Simulation summary

| crystal | system | functional | remark | result |
|---|---|---|---|---|
| amorphous oxide of In and Ga in the atomic ratio 1:1 | O atom (bonded to 2 In and 1 Ga; 2.61 Å from the defect) at an O vacancy with one H 2.4 Å away (charge -1; as H on metal; the missing O was bonded to 1 In and 2 Ga; the metals nearest to the vacant site are Ga at 1.3 Å, In at 1.9 Å, Ga at 2.2 Å, Ga at 3.6 Å and In at 3.6 Å) | DFT (r2SCAN) | not checked against measurements; a learned potential made the glass; metals trap two of the electrons, and in HSE06 such forms are almost never as stable as charge +1; without the cell's charged background, about 0.2 eV higher per unit of positive charge; with the core hole its sign may differ | initial-state O 1s binding-energy shift (relative to its element's mean in the defect-free film) 0.04 eV; initial-state O 1s binding-energy shift (relative to the same atom without the defect) -0.03 eV |
| polar orthorhombic (Pca21) HfO2 with Y on 6.25% of the cation sites and compensating vacancies on 1.56% of the O sites | (111) film at +2% biaxial strain, one quasi-random Hf30Y2O63 cell, uniform polarization reversal with the polar and spacer layers swapping roles | DFT (r2SCAN) | not checked against measurements; another path to the same state is lower | switching barrier 48.4 meV per formula unit |
| thermally activated ALD of Ir on the (111) face of iridium by dosing bis(ethene)(cyclopentadienyl)iridium, then O$_2$ and finally NH$_3$ in each cycle | doses: 10 Pa for 2 s then 100 Pa for 10 s then 100 Pa for 10 s, with 5 s purges | a mean-field microkinetic model on r2SCAN+rVV10//rev-vdW-DF2 (worse than guessing on published processes) | this model missed its lab check; the model has no sink for the precursor's carbon, so any that stays limits growth | lowest temperature of the ALD window (scanned from 50 to 400 °C) 300 °C |
| amorphous mixed oxide of indium, gallium and zinc in the atomic proportions 5:1:3 | O atom (bonded to 1 In, 1 Ga and 2 Zn at 1.85 to 2.17 Å) (the lower in coupling of 2 such), sample 5, generated by quenching, no defect introduced | DFT (r2SCAN) | such values missed their lab check; a learned potential made the glass | quadrupole coupling C_Q of ¹⁷O -2.71 MHz; field-gradient asymmetry η 0.16 |
| β-Si$_3$N$_4$(0001) functionalized with NH$_2$ at 6.0/nm² and NH at 6.0/nm² | band of the symmetric C-H stretch of CH3 bonded to C (one mode per cell) at the reacting site after the step N-H* + Ru(EtCp)(dmpd) → N-Ru(EtCp)* + Hdmpd (dmpd = 2,4-dimethylpentadienyl), supercell cross-section 1.5 nm² | r2SCAN+rVV10 | the product may have lower forms | mean length of the stretching bonds 1.094 Å; Cartesian force constant between the bond's two atoms (along the bond) 29.6 eV/Å² |
| Si-terminated tetragonal MoSi$_2$(112) with 1.8 C$_6$H$_6$ per nm² preadsorbed plus adsorbed atomic I | cell cross-section 1.65 nm^2 | optB88-vdW//rev-vdW-DF2 | the same calculation in rev-vdW-DF2 missed its lab check on clean surfaces; an adsorbed state may be short-lived; the clean surface's cell may differ in width | change in adsorption energy from the clean surface (positive if weaker) 0.08 eV |
| slab model of the monoclinic ZrO$_2$ ($\bar{1}$11) surface (P21/c, free-standing, 6 cation layers) | clean surfaces, 1 Mg substituting for Zr and 1 O vacancy per 44 Å² cell, dopants in the surface cation layer | r2SCAN on r2SCAN+rVV10 geometries | the same calculation in r2SCAN+rVV10 missed its lab check | segregation energy from the film's middle (negative if favorable) -1.610 eV per Mg |
| CH$_3$OH(ads) → CH$_3$(ads) + OH(ads) on EtCp-precovered Ru(10$\bar{1}$5) (1.8 (EtCp) per nm²) | cell cross-section 1.69 nm^2 | rev-vdW-DF2 | this method missed its lab check on clean surfaces' barriers; only an estimate, as no saddle converged | activation barrier from the adsorbed reactant 0.52 eV; reverse activation barrier from the separately adsorbed products 1.86 eV |
| amorphous oxide of In and Zn in the atomic ratio 5:1 | O atom (bonded to 4 In; 3.07 Å from the defect) at an O vacancy holding one H (charge -1; as H on metal; the missing O was bonded to 4 In; nearest metals In at 1.7 Å, In at 2.4 Å, In at 2.4 Å, In at 2.8 Å and Zn at 3.4 Å) | DFT (r2SCAN) | such values missed their lab check; a learned potential made the glass; metals trap two of the electrons, and in HSE06 such forms are almost never as stable as charge +1 | quadrupole coupling C_Q of ¹⁷O 2.95 MHz; field-gradient asymmetry η 0.42 |
| BAs (F-43m) at a substitutional S doping level of 5.7×10²⁰ cm⁻³ (As-site dopant fraction x = 1.56%) | periodic dopants in the neutral charge state, lattice vectors of the r2SCAN-relaxed undoped host, spin-orbit effects omitted | TASK on r2SCAN geometries | not checked against measurements | number of free electrons per dopant 1 |
| I_ad on Cp/Rh(111) with a Cp surface density of 1.9 nm⁻² | cell cross-section 1.57 nm^2 | optB88-vdW//rev-vdW-DF2 | the same calculation in rev-vdW-DF2 missed its lab check on clean surfaces | adsorption energy (negative if bound) -3.28 eV |
| wurtzite AlN | $\mathrm{Zn_{Al}}$-$\mathrm{H_{i}}$ associate, +1 charge state, S = 1/2, symmetry close to Cs | PBEsol on HSE06 geometries | - | net spin on all the Al atoms 0.03 electrons; net spin on all the H atoms 0.00 electrons; net spin on all the N atoms 0.91 electrons; net spin on all the Zn atoms 0.06 electrons |